Simulation summary

| Formula | Symmetry | System | Theory | Remark | Result |
|---|---|---|---|---|---|
| Cd₃SeTe₂ (010) | #9 | thickness t = 13.5 Å | DFT-PBEsol | - | ionisation energy 5.34 eV |
| AgLiCdSiS₄ | #82 | - | DFT-PBEsol | - | mean atomic volume 20.9 Å³ per atom |
| La₆Te₃SeS₂ (010) | #12 | thickness t = 19.3 Å | DFT (r2SCAN) | - | DOS within ~0.2 eV of E_F 0.582 states/eV per atom |
| CsK₂Br₃ | #71 | neutral vacant bromine site (site 2 of 2), 30-atom supercell, elemental reference states | DFT (LDA) | - | formation enthalpy 4.35 eV |
| Y₂In₅Sn | #55 | neutral indium-on-tin antisite, 32-atom supercell, elemental reference states | DFT-PBEsol | - | formation enthalpy 0.12 eV |
| LaNi₂Al₅ (010) | #71 | thickness t = 17.5 Å | hybrid DFT (HSE06) | - | DOS within ~0.2 eV of E_F 0.323 states/eV per atom |
| Ca2MgS3 | P-3m1 | P substituting for S (next to 6 Ca), 1 in 12 | DFT (r2SCAN) | - | total magnetic moment per cell 1 μB |
| ScHfP2 | I41/amd | Mo substituting for Hf, 1 in 8 | DFT-PBEsol | - | DOS within ~0.4 eV of E_F 0.329 states/eV per atom |
| Bi3AsSe3 | P21/m | (010) surface, 10.5 Å film | optB86b-vdW | doubtful: it includes the strain energy of another functional's geometry | surface energy γ 0.57 J m-2 |
| Pb3Zn2S2Te3 | Cm | - | BEEF-vdW | doubtful: it includes the strain energy of another functional's geometry | formation enthalpy -0.42 eV atom⁻¹ |
| Pb₂ZrSnO₆ | #146 | - | hybrid DFT (HSE06) | - | theoretical bandgap 4.14 eV |
| HfTaNbN3 | P3m1 | neutral Ta vacancy (site 2 of 2), 48-atom cell | DFT (r2SCAN) | - | DOS within ~0.4 eV of E_F 0.273 states/eV per atom |